{"compound": "USbBi", "space_group": "No. 129", "method": "SOGGA11", "density of states within about 0.4 eV of the Fermi level [states/eV per atom]": 2.199, "largest spin moment on one atom [μB]": 1.946}
{"compound": "TaMn4Ru", "space_group": "No. 216", "system": "nickel-on-ruthenium substitution, 1 out of 4", "method": "MS-PBEl", "remark": "doubtful: the average over energy may be far from the value at the Fermi level itself, and can even change the other way", "density of states within about 0.4 eV of the Fermi level [states/eV per atom]": 1.117}
{"compound": "Mg6In2N", "space_group": "P4/mmm", "system": "Sn substituting for In, 1 in 8", "method": "r²SCAN", "density of states within about 0.4 eV of the Fermi level [states/eV per atom]": 0.298}
{"compound": "AlTaNbW5", "space_group": "Pm", "method": "GGA-PBEsol", "density of states within about 0.4 eV of the Fermi level [states/eV per atom]": 0.644, "shear modulus (Hill average) [GPa]": 101.2, "Young's modulus (Hill average) [GPa]": 268.2, "highest zone-centre vibration of the computed cell [cm⁻¹]": 334.9, "energy of mixing from AlTa2W5 and AlNb2W5 in the Pm structure [meV/atom]": 1.573, "Poisson's ratio (Hill average)": 0.326}
{"compound": "La2Pt4CuSi3", "space_group": "No. 21", "system": "germanium-on-silicon substitution (5-fold site), 1 out of 9", "method": "rev-vdW-DF2", "density of states within about 0.4 eV of the Fermi level [states/eV per atom]": 0.513}
{"compound": "TaWB2", "space_group": "No. 6", "method": "r²SCAN", "density of states within about 0.4 eV of the Fermi level [states/eV per atom]": 0.317, "energy of mixing from WB and TaB in the Cmcm structure [meV/atom]": -16.90}
{"compound": "Zr3Hf2TiGe2P", "space_group": "No. 38", "method": "mBEEF", "density of states within about 0.4 eV of the Fermi level [states/eV per atom]": 0.411, "energy of mixing from Zr3Ti3Ge2P and Zr3Hf3Ge2P in the P-62m structure [meV/atom]": 5.529}
{"compound": "MgPd7As2Te2", "space_group": "I4/mmm", "method": "AM05", "density of states within about 0.4 eV of the Fermi level [states/eV per atom]": 0.415}